Calculated properties

Compound  Space group  System  Functional  Remark  Result  experimental value
SnGeTe2  Pm  -  HSE06  -  calculated Eg 0.26 eV  -
(310)-oriented cubic SnZnMg surface  F-43m, no. 216  -  r²SCAN  -  E_surf 0.83 J/m²  -
monoclinic Na₂CeO₃ (sodium cerate)  C2/c, no. 15  -  HSE06  -  calculated smallest valence-to-conduction band separation at the same k-point 4.36 eV; calculated band gap with SOC 4.27 eV  -
Fe6GaAl  Cmmm  -  r²SCAN  -  average volume per atom 12.1 A^3/atom  -
hexagonal BaGaBO₃F₂  P6₃/m, no. 176  -  r²SCAN  -  net magnetic moment μ 0.00 Bohr magnetons per atom  -
monoclinic ZrTbO₃Cl  C2/m, no. 12  -  r²SCAN  -  ΔHf -3.58 eV per atom  -
monoclinic SmNbO₄ (samarium niobate)  C2/c, no. 15  -  HSE06  -  average volume per atom 12.9 A^3/atom  -
Ca3Ga3N5  P-1  (10-1) surface  r2SCAN+rVV10  -  χ (semilocal DFT) 1.22 eV; ionization potential (semilocal DFT) 3.47 eV  -
Ti3O5  C2/m  -  r2SCAN+rVV10, from the elastic constants  -  polycrystalline longitudinal sound velocity 8.29 km/s; vt (polycrystal) 4.38 km/s; Debye temperature (TD) derived from the elastic tensor 651 K  -
trigonal HgBi₄Se₇  P-3m1, no. 164  -  HSE06  -  calculated Eg 0.75 eV  -
cubic ZnMg₃O₄  Pm-3m, no. 221  -  the study of doping limits (r2SCAN, against HSE06's band edges)  -  p-type pinning level E_pin − E_VBM -0.25 eV; n-type Fermi-level pinning position below the conduction band edge 0.81 eV  -
tetragonal Au₄Pd₄Ta  I4/mmm, no. 139  -  r²SCAN  -  ΔHf -0.26 eV per atom  -
Hg2CdS3  Cmc21  -  r2SCAN+rVV10  -  calculated Eg 0.41 eV  -
chalcopyrite zinc tin phosphide  I-42d, no. 122  -  r2SCAN+rVV10  -  crystal density 4.57 g/cm^3; ΔE vs. competing phases -32 meV atom⁻¹; cohesive energy 3.33 eV per atom  density 4.527 g/cm³ (chalcopyrite, X-ray)
CaDyZn17  R3m  -  r²SCAN  -  B0 88 GPa  -
BaSb2B2O7  R32  (0001) surface  r2SCAN+rVV10  may be polar  E_surf 1.73 J/m²  -